First-principles data

## Ni7P3 in R-3, rhombohedral
r²SCAN results
interband contribution to ε2 at 0.5 eV: 76
interband contribution to ε2 at 0.75 eV: 52
interband contribution to ε2 at 1 eV: 35
interband contribution to ε2 at 1.25 eV: 29
interband contribution to ε2 at 1.5 eV: 26
interband contribution to ε2 at 2 eV: 15

## Pt4Lu3 in R-3, rhombohedral
r²SCAN results
interband contribution to ε2 at 3 eV: 12
interband contribution to ε2 at 5 eV: 7.4

## GaRh6Sc5 in Immm, orthorhombic
r²SCAN results
interband contribution to ε2 at 3 eV: 8.1
interband contribution to ε2 at 5 eV: 15

## Ni4Zn3Ga2 in C2/m
r²SCAN results
interband contribution to ε2 at 3 eV: 10
interband contribution to ε2 at 5 eV: 9.9

## Y3Ga8 in C2/m
r²SCAN results
interband contribution to ε2 at 0.5 eV: 22
interband contribution to ε2 at 0.75 eV: 25
interband contribution to ε2 at 1 eV: 27
interband contribution to ε2 at 1.25 eV: 27
interband contribution to ε2 at 1.5 eV: 27
interband contribution to ε2 at 2 eV: 26

## Co4AgSe8 in F-43m, cubic
r²SCAN results
interband contribution to ε2 at 3 eV: 8.7
interband contribution to ε2 at 5 eV: 4.7

## NiSbP in P21/c, monoclinic
r²SCAN results
interband contribution to ε2 at 3 eV: 21
interband contribution to ε2 at 5 eV: 8.1

## Sc4MgPd2Zn in R-3m
r²SCAN results
interband contribution to ε2 at 3 eV: 9.0
interband contribution to ε2 at 5 eV: 7.9

## SnZn4Ca2Ge3 in P-4m2, tetragonal
r²SCAN results
interband contribution to ε2 at 0.5 eV: 40
interband contribution to ε2 at 0.75 eV: 23
interband contribution to ε2 at 1 eV: 13
interband contribution to ε2 at 1.25 eV: 11
interband contribution to ε2 at 1.5 eV: 11
interband contribution to ε2 at 2 eV: 22

## La3NiGa in C2/m
r²SCAN results
interband contribution to ε2 at 3 eV: 14
interband contribution to ε2 at 5 eV: 6.4

## Sc5P4O in I4, tetragonal
r²SCAN results
interband contribution to ε2 at 0.5 eV: 11
interband contribution to ε2 at 0.75 eV: 11
interband contribution to ε2 at 1 eV: 4.1
interband contribution to ε2 at 1.25 eV: 2.7
interband contribution to ε2 at 1.5 eV: 6.2
interband contribution to ε2 at 2 eV: 10

## ZrInSe2 in C2/m, monoclinic
r2SCAN+rVV10 results
interband contribution to ε2 at 3 eV: 7.0
interband contribution to ε2 at 5 eV: 12

## SrSn2Sb in P4/mmm
r2SCAN+rVV10 results
interband contribution to ε2 at 0.5 eV: 75
interband contribution to ε2 at 0.75 eV: 66
interband contribution to ε2 at 1 eV: 57
interband contribution to ε2 at 1.25 eV: 41
interband contribution to ε2 at 1.5 eV: 33
interband contribution to ε2 at 2 eV: 17

## L21 SnHfRu2
r²SCAN results
interband contribution to ε2 at 0.5 eV: 9.5
interband contribution to ε2 at 0.75 eV: 8.2
interband contribution to ε2 at 1 eV: 7.7
interband contribution to ε2 at 1.25 eV: 11
interband contribution to ε2 at 1.5 eV: 19
interband contribution to ε2 at 2 eV: 24

## Sc2La2CSb2 in I4/mmm, tetragonal
r²SCAN results
interband contribution to ε2 at 3 eV: 11
interband contribution to ε2 at 5 eV: 8.1

## La4PS3 in I4/mmm, tetragonal
r2SCAN+rVV10 results
interband contribution to ε2 at 3 eV: 3.6
interband contribution to ε2 at 5 eV: 5.0

## CoY4B14 in P4/mnc, tetragonal
r²SCAN results
interband contribution to ε2 at 3 eV: 8.5
interband contribution to ε2 at 5 eV: 7.7

## Au6Ba5 in Cmmm, orthorhombic
r²SCAN results
interband contribution to ε2 at 3 eV: 6.4
interband contribution to ε2 at 5 eV: 4.9

## NiTbB4 in I4/mmm, tetragonal
r²SCAN results
interband contribution to ε2 at 0.5 eV: 46
interband contribution to ε2 at 0.75 eV: 40
interband contribution to ε2 at 1 eV: 22
interband contribution to ε2 at 1.25 eV: 22
interband contribution to ε2 at 1.5 eV: 21
interband contribution to ε2 at 2 eV: 16

## ScCoAs2 in P4/nmm
r²SCAN results
interband contribution to ε2 at 0.5 eV: 125
interband contribution to ε2 at 0.75 eV: 73
interband contribution to ε2 at 1 eV: 37
interband contribution to ε2 at 1.25 eV: 27
interband contribution to ε2 at 1.5 eV: 24
interband contribution to ε2 at 2 eV: 16

## Ga2Pt4Y3 in C2/m, monoclinic
r²SCAN results
interband contribution to ε2 at 3 eV: 9.5
interband contribution to ε2 at 5 eV: 8.9

## Pd2Mg3Sc in Fd-3m, cubic
r²SCAN results
interband contribution to ε2 at 0.5 eV: 80
interband contribution to ε2 at 0.75 eV: 35
interband contribution to ε2 at 1 eV: 29
interband contribution to ε2 at 1.25 eV: 28
interband contribution to ε2 at 1.5 eV: 26
interband contribution to ε2 at 2 eV: 19

## GaHfSc2 in P4/mmm, tetragonal
r²SCAN results
interband contribution to ε2 at 0.5 eV: 52
interband contribution to ε2 at 0.75 eV: 38
interband contribution to ε2 at 1 eV: 33
interband contribution to ε2 at 1.25 eV: 25
interband contribution to ε2 at 1.5 eV: 22
interband contribution to ε2 at 2 eV: 17

## In2NbTi3 in P-3m1, trigonal
r²SCAN results
interband contribution to ε2 at 0.5 eV: 46
interband contribution to ε2 at 0.75 eV: 43
interband contribution to ε2 at 1 eV: 30
interband contribution to ε2 at 1.25 eV: 31
interband contribution to ε2 at 1.5 eV: 31
interband contribution to ε2 at 2 eV: 26